PET-OMat-S (machine-learned potential) run on BeCdSe2 [Cm], -1.5% biaxial strain in the (010) plane finished: elastic strain energy = 3.642 meV/atom, ⟨σ∥⟩ (tension positive) = -1.722 GPa
r²SCAN run on Ag3Tl2BiO6 [C2/m], -0.8% biaxial strain in the (100) plane finished: elastic strain energy = 0.629 meV/atom, ⟨σ∥⟩ (tension positive) = -0.740 GPa
PET-OMat-S (machine-learned potential) run on CuAl [Pm-3m], +2.4% biaxial strain in the (001) plane, other dimensions held finished: elastic strain energy = 10.35 meV/atom, ⟨σ∥⟩ (tension positive) = 4.894 GPa
r²SCAN run on Ga2AlN2P [Imm2], +1% biaxial strain in the (100) plane finished: elastic strain energy = 2.803 meV/atom, ⟨σ∥⟩ (tension positive) = 3.330 GPa
GGA-PBEsol run on BeCu2SiS4 [I-42m], +3% biaxial strain in the (100) plane, other dimensions held finished: elastic strain energy = 18.26 meV/atom, ⟨σ∥⟩ (tension positive) = 5.609 GPa
BEEF-vdW run on MgCdSSe [Pmm2], -0.8% biaxial strain in the (010) plane finished: elastic strain energy = 0.975 meV/atom, ⟨σ∥⟩ (tension positive) = -0.627 GPa
GGA-PBEsol run on indium nitride (InN) [F-43m], -1.6% biaxial strain in the (001) plane finished: elastic strain energy = 3.593 meV/atom, ⟨σ∥⟩ (tension positive) = -2.243 GPa
r²SCAN run on gallium niobate (GaNbO4) [C2/m], +1.5% biaxial strain in the (001) plane finished: elastic strain energy = 5.988 meV/atom, ⟨σ∥⟩ (tension positive) = 5.048 GPa
GGA-PBEsol run on Rb2ZrCl2Br4 [C2/m], +2% uniaxial strain along [010], other dimensions held finished: elastic strain energy = 0.989 meV/atom, axial stress under uniaxial loading (tensile positive) = 0.479 GPa
GGA-PBEsol run on Na2AgCl3 [Immm], +1% biaxial strain in the (001) plane finished: elastic strain energy = 0.671 meV/atom, ⟨σ∥⟩ (tension positive) = 0.501 GPa
GGA-PBEsol run on CsKAg2O4 [C2], -1% biaxial strain in the (001) plane finished: elastic strain energy = 0.547 meV/atom, ⟨σ∥⟩ (tension positive) = -0.397 GPa
GGA-PBEsol run on alpha-gallium nitride, +6.75% shear strain between [11-20] and [1-100] finished: elastic strain energy = 17.46 meV/atom, shear stress component = 7.279 GPa
PET-OMAD-S+D3(BJ) (machine-learned potential) run on kesterite copper zinc germanium sulfide, +3% biaxial strain in the (100) plane finished: elastic strain energy = 8.440 meV/atom, ⟨σ∥⟩ (tension positive) = 2.574 GPa
N12 run on KInO2 [P63/mmc], +1% biaxial strain in the (11-20) plane finished: elastic strain energy = 1.568 meV/atom, ⟨σ∥⟩ (tension positive) = 1.800 GPa
rigid-ion Morse (force field) run on thortveitite (scandium disilicate) [C2/m], +3% biaxial strain in the (100) plane, other dimensions held finished: elastic strain energy = 25.15 meV/atom, ⟨σ∥⟩ (tension positive) = 10.75 GPa
EAM (force field) run on TaPd [P4/nmm], +3% biaxial strain in the (001) plane, other dimensions held (remark: doubtful: it relaxed to a cell whose proportions differ from the given one's by over 8%) finished: elastic strain energy = 31.45 meV/atom, ⟨σ∥⟩ (tension positive) = 9.304 GPa
LDA run on MgZn3Te4 [P-43m], -3% biaxial strain in the (110) plane finished: elastic strain energy = 12.80 meV/atom, ⟨σ∥⟩ (tension positive) = -2.312 GPa
GGA-PBEsol run on AgTlGeF6 [P312], -4.5% biaxial strain in the (0001) plane finished: elastic strain energy = 15.45 meV/atom, ⟨σ∥⟩ (tension positive) = -3.003 GPa
PET-OMat-S (machine-learned potential) run on SrZrO3 [Pnma], -1% biaxial strain in the (001) plane finished: elastic strain energy = 2.389 meV/atom, ⟨σ∥⟩ (tension positive) = -2.717 GPa
GFN1-xTB (tight binding) run on Ga3Al2PAs4 [R3m], -2.4% uniaxial strain along [11-20] finished: elastic strain energy = 3.638 meV/atom, axial stress under uniaxial loading (tensile positive) = -2.179 GPa
rVV10 run on tetradymite-type Bi2Te2Se [R-3m], +5.4% shear strain between [11-20] and [1-100] finished: elastic strain energy = 8.037 meV/atom, shear stress component = 1.386 GPa
r²SCAN+rVV10 run on cristobalite-type aluminum phosphate [I-4], -3% biaxial strain in the (001) plane, other dimensions held finished: elastic strain energy = 4.726 meV/atom, ⟨σ∥⟩ (tension positive) = -1.268 GPa
r²SCAN+D3(BJ) run on BiTeF [P3m1], +0.8% uniaxial strain along [11-20] finished: elastic strain energy = 0.330 meV/atom, axial stress under uniaxial loading (tensile positive) = 0.533 GPa
optB86b-vdW run on Ag2ZnSnS4 [I-42m], +1% biaxial strain in the (001) plane finished: elastic strain energy = 0.650 meV/atom, ⟨σ∥⟩ (tension positive) = 0.498 GPa